Q: What does r2SCAN meta-GGA give for Y5Sb3 (space group P63/mcm)?
A: The shear modulus G is 41 GPa and the tensile modulus is 104 GPa.

Q: What does r2SCAN meta-GGA give for Pd2GaTe (space group P21/c)?
A: The shear modulus G is 31 GPa and the tensile modulus is 84 GPa.

Task: estimate the r²SCAN+rVV10 result for Nd4SbTe3 (space group Cmmm).
Answer: shear modulus G 29 GPa and tensile modulus 76 GPa

Task: estimate the r2SCAN meta-GGA result for tetragonal LiPtPb4 (space group I4/mcm, #140).
Answer: shear modulus G 16 GPa and tensile modulus 43 GPa

Task: estimate the r2SCAN meta-GGA result for hexagonal NaTaB4 (space group P6/mmm, #191).
Answer: shear modulus G 127 GPa and tensile modulus 298 GPa

Task: estimate the r2SCAN meta-GGA result for orthorhombic SrRhGe2 (space group Cmcm, #63).
Answer: shear modulus G 30 GPa and tensile modulus 81 GPa

Task: estimate the r2SCAN meta-GGA result for hexagonal TaZn2 (space group P63/mmc, #194).
Answer: shear modulus G 105 GPa and tensile modulus 261 GPa

Q: What does r²SCAN+U give for tetragonal CaMn2F6 (space group P42/mnm, #136)?
A: The shear modulus G is 27 GPa and the tensile modulus is 75 GPa.

Q: What does DFT (PBEsol) give for hexagonal MgTaB4 (space group P6/mmm, #191)?
A: The shear modulus G is 181 GPa and the tensile modulus is 420 GPa.

Task: estimate the r²SCAN+rVV10 result for rhombohedral InSb2Se4 (space group R-3m, #166).
Answer: shear modulus G 10 GPa and tensile modulus 28 GPa

Q: What does r2SCAN meta-GGA give for rock-salt HfN (space group Fm-3m)?
A: The shear modulus G is 164.3 GPa and the tensile modulus is 413 GPa.
Experiment gives HfN (Fm-3m) a shear modulus of 202 GPa (cubic) and a Young's modulus of 464 GPa (NaCl type).

Task: estimate the r2SCAN meta-GGA result for cubic Cd6PtO8 (space group Fm-3m, #225).
Answer: shear modulus G 49 GPa and tensile modulus 130 GPa

Task: estimate the r2SCAN meta-GGA result for monoclinic Ho2IrCu (space group P21/m, #11).
Answer: shear modulus G 29 GPa and tensile modulus 79 GPa

Task: estimate the r²SCAN+rVV10 result for Ag2MgGeS4 (space group I-4).
Answer: shear modulus G 15 GPa and tensile modulus 41 GPa

Task: estimate the r2SCAN meta-GGA result for triclinic Cu6Zn2Ge (space group P-1, #2).
Answer: shear modulus G 34 GPa and tensile modulus 94 GPa

Task: estimate the r²SCAN+rVV10 result for Cu2CdSiTe4 (space group Pmn21).
Answer: shear modulus G 24 GPa and tensile modulus 62 GPa

Q: What does r2SCAN meta-GGA give for Na2MnGeO4 (space group Pc)?
A: The shear modulus G is 25 GPa and the tensile modulus is 69 GPa.

Task: estimate the r2SCAN meta-GGA result for tetragonal CrTi4N5 (space group I4/mmm, #139).
Answer: shear modulus G 197 GPa and tensile modulus 481 GPa

Task: estimate the r²SCAN+rVV10 result for Sr3CaO4 (space group Cmmm).
Answer: shear modulus G 65 GPa and tensile modulus 160 GPa

Task: estimate the r²SCAN+rVV10 result for tetragonal Sc5Sb4S (space group I4/mmm, #139).
Answer: shear modulus G 45 GPa and tensile modulus 114 GPa

Q: What does r2SCAN meta-GGA give for trigonal Sc2CoCuSn2 (space group P3m1, #156)?
A: The shear modulus G is 55 GPa and the tensile modulus is 136 GPa.

Q: What does r2SCAN meta-GGA give for hexagonal Zr3Mo3P2N (space group P-62m, #189)?
A: The shear modulus G is 119 GPa and the tensile modulus is 301 GPa.

Task: estimate the r2SCAN meta-GGA result for orthorhombic CuGeAsS (space group Pmn21, #31).
Answer: shear modulus G 40 GPa and tensile modulus 101 GPa

Task: estimate the r2SCAN meta-GGA result for Y2MgTe4 (space group Fd-3m).
Answer: shear modulus G 15 GPa and tensile modulus 41 GPa

Task: estimate the r2SCAN meta-GGA result for trigonal RhAuSn2 (space group P-3m1, #164).
Answer: shear modulus G 39 GPa and tensile modulus 105 GPa

Task: estimate the r²SCAN+rVV10 result for tetragonal Ni6SbTe2 (space group I-4m2, #119).
Answer: shear modulus G 30 GPa and tensile modulus 83 GPa

Task: estimate the r2SCAN meta-GGA result for tetradymite-type Sb2Te2S.
Answer: shear modulus G 14 GPa and tensile modulus 35 GPa

Q: What does r2SCAN meta-GGA give for hexagonal Ti3AsN2 (space group P63/mmc, #194)?
A: The shear modulus G is 121 GPa and the tensile modulus is 305 GPa.

Task: estimate the r²SCAN+U result for Ag2GaCrO4 (space group P2/m).
Answer: shear modulus G 49 GPa and tensile modulus 132 GPa

Q: What does r²SCAN+D4 give for tetragonal Bi2O2BrCl (space group P4/nmm, #129)?
A: The shear modulus G is 28 GPa and the tensile modulus is 70 GPa.

Task: estimate the r²SCAN+U result for tetragonal Ba5Y8Mn4O21 (space group I4/m, #87).
Answer: shear modulus G 61 GPa and tensile modulus 156 GPa

Task: estimate the r2SCAN meta-GGA result for rhombohedral Cd2In2O5 (space group R3m, #160).
Answer: shear modulus G 27 GPa and tensile modulus 75 GPa